Calculated properties

- HfSiS [No. 129]: DFT-PBEsol ω_log 26.3 meV, electron–phonon coupling constant times mean square phonon energy 151 meV²
- In2AcLa5 [No. 139]: DFT-PBEsol ω_log 7.0 meV, defect-free London length λL 78 nm, intrinsic coherence length ξ0 16 nm, superconducting gap variation over the Fermi surface 23 %, electron–phonon coupling constant times mean square phonon energy 93 meV², clean-limit depairing current density 101 MA/cm²
- PtTe [No. 166]: DFT-PBEsol ω_log 9.2 meV, defect-free London length λL 38 nm, intrinsic coherence length ξ0 2085 nm, electron–phonon coupling constant times mean square phonon energy 69 meV²
- In5IrTh [No. 123]: DFT-PBEsol ω_log 10.7 meV, defect-free London length λL 46 nm, intrinsic coherence length ξ0 5175 nm, electron–phonon coupling constant times mean square phonon energy 59 meV²